DFT (LDA) gives the tetragonal P42/nmc phase of HfO₂ with Y (12.5% of cation sites) and Ge (6.25% of cation sites), charge-balanced by vacancies on 3.12% of the O sublattice (zero stress, one Hf₂₆Y₄Ge₂O₆₂ special quasirandom structure (SQS)) (remark: the same calculation in r2SCAN+rVV10 missed its lab check; the tetragonal cell is distorted, and is tetragonal only on average) a mean static permittivity (at fixed strain) of 31.6, a lowest principal static permittivity (at fixed strain) of 26.5, a middle principal static permittivity (at fixed strain) of 32.9 and a highest principal static permittivity (at fixed strain) of 35.4.
r2SCAN+rVV10 predicts that a gain peak (mostly the antisymmetric Si-O stretch of O bonded to two Si) in the infrared difference spectrum (after less before, reacting groups only, field normal to the surface, 20 cm-1 line width) of the step O-H* + SiMe3(NC4H8) → O-SiMe2(NC4H8)* + CH4 on OH-terminated α-cristobalite SiO₂(101) with 4.9 single Si-OH groups per nm² (1.6 nm² supercell) (remark: not checked against measurements; the product may have lower forms) has an infrared intensity gained (per cell, as that of one line of the same height) of 280 km/mol.